Computed values

PBE gives Mo substituting for V in ZnV2O6 in C2 (1 in 8) a substitution energy of 1.81 eV.

LAK predicts that I substituting for S (IS) (4-fold site) in nonacobalt octasulfide in I4/mmm, #139 (1 in 16) (remark: doubtful: it includes the strain energy of another functional's geometry) has a substitution energy of 2.44 eV.

PBE+D3(BJ) gives S substituting for Se in 2H-WSe2 in P63/mmc (1 in 16) a substitution energy of -0.59 eV.

LDA gives Zn substituting for Ga (ZnGa) in potassium tetrafluorogallate in I-4m2, #119 (1 in 5) a substitution energy of 4.10 eV.

MACE-MPA-0 (machine-learned potential) predicts that vanadium substituting for Sn in stannite copper cadmium tin selenide (1 in 4) has a substitution energy of -0.22 eV.

PBE predicts that Mg substituting for Cd (MgCd) in Ti2CdPb in Pmmm, #47 (1 in 8) has a substitution energy of 0.12 eV.

PET-OMat-S (machine-learned potential) predicts that Ga substituting for Cd (GaCd) (site 3 of 3) in Cd3ZnSeTe3 in R3m, #160 (1 in 12) has a substitution energy of 0.51 eV.

r2SCAN gives Y substituting for Th (YTh) in ThSbTe in P4/nmm, #129 (1 in 8) a substitution energy of -0.50 eV.

PBEsol gives Li substituting for Pb (next to 5 S and 1 Te) in Pb7S5Te2 in P-1 (1 in 14) a substitution energy of -0.49 eV.

r2SCAN+rVV10 predicts that Bi substituting for Hf (BiHf) in HfSnS4 in P-3m1, #164 (1 in 4) has a substitution energy of 5.54 eV.

SevenNet-0 (machine-learned potential) predicts that Lu substituting for Zr in CaZrO3 in P3m1 (under +2% of biaxial strain in the (0001) plane (on the ordered crystal's own axes), 1 in 6) has a substitution energy of 0.35 eV.

PBEsol gives Ge substituting for Si (GeSi) in FeSi-type ruthenium monosilicide (1 in 16) a substitution energy of 0.87 eV.